Calculated properties

MoScO₂ (R3̄m, #166) by PBEsol => electronic DOS in a window of about ±0.2 eV centered on the Fermi energy 0.470 states/eV per atom, ⟨vF⟩ 4.794 10⁵ m/s, isotropic shear modulus μ (Hill approximation) 86.02 GPa, Young's modulus E in the Hill approximation 224.9 GPa, elastic constant C11 245.2 GPa, elastic constant C12 128.1 GPa
SnPd₇Ge₂ (I4/mmm, #139), (100) face, t_film = 6.0 Å by r2SCAN => electronic DOS in a window of about ±0.2 eV centered on the Fermi energy 0.342 states/eV per atom